| Formula | Space group | System | Functional | Remark | Surface energy [J/m²] |
|---|---|---|---|---|---|
| MoFe3(0001) surface | P63/mmc | 6.1 Å film | CHGNet 0.3.0 (machine-learned potential) | - | 1.47 |
| wurtzite ZnS(11-20) surface | P63mc | 5.7 Å film | Stillinger-Weber (force field) | - | 1.19 |
| ZnSiN2(11-20) surface | R3m | 6.1 Å film | DFT-PBE | doubtful: it includes the strain energy of another functional's geometry | 1.01 |
| ThPd2Si2(100) surface | I4/mmm | 4.2 Å film | DFT (LDA) | - | 1.86 |